First-principles data

Formula & Symmetry & Theory & Wavelength (dip in reflectance) [nm] & Reflectance (dip in reflectance) [%] \\
\hline
W$_{2}$Rh$_{9}$Zn & P4/mmm & r2SCAN & 670 & 65 \\
Ta$_{2}$Ru$_{5}$Si & Pbam & r2SCAN & 610 & 49 \\
Ti$_{2}$WGa & P4/mmm & r2SCAN & 560 & 51 \\
Ba$_{6}$Zn$_{5}$In & Cmmm & r2SCAN & 700 & 55 \\
Ca4HgCdPb2 & R-3m & r2SCAN & 440 & 48 \\
LaCoAl$_{4}$ & Cmcm & r2SCAN & 660 & 53 \\
YPd4Ag & F-43m & r2SCAN & 540 & 56 \\
SrCa2Ge6 & P6/mmm & r2SCAN & 650 & 48 \\
HfCuAl & P$\bar{6}$2m & r2SCAN & 610 & 53 \\
Y$_{2}$NiZnSi$_{2}$ & Pmm2 & r2SCAN & 470 & 24 \\
La$_{3}$Pt$_{4}$Al$_{2}$ & C2/m & r2SCAN & 470 & 41 \\
ZrRuRhAl & F-43m & r2SCAN & 520 & 38 \\
Ti$_{3}$AlC$_{4}$ & Pm$\bar{3}$m & r2SCAN & 510 & 44 \\
MgZrAs & P4/nmm & r2SCAN & 600 & 40 \\
ScMg4Zn5 & P4/mmm & r2SCAN & 420 & 69 \\
RhNb$_{4}$S$_{8}$ & P6$_{3}$/mmc & r2SCAN & 580 & 31 \\
Zr5Nb & Cmmm & r2SCAN & 540 & 50 \\
Ca$_{2}$Pd$_{4}$Ge$_{3}$Bi & P$\bar{4}$m2 & r2SCAN & 420 & 27 \\
Sc$_{2}$PdGa$_{3}$ & Fmmm & r2SCAN & 480 & 45 \\
TiTeSe & P2$_{1}$/m & r2SCAN+rVV10 & 530 & 30 \\
BaSr$_{2}$Al$_{6}$ & P6/mmm & r2SCAN & 590 & 28 \\
Ti$_{2}$NbPd$_{8}$ & C2/m & r2SCAN & 510 & 55 \\
Ni$_{2}$IrSn$_{4}$ & R$\bar{3}$m & r2SCAN & 670 & 50 \\
BaRuZn$_{3}$ & Pm$\bar{3}$m & r2SCAN & 420 & 16 \\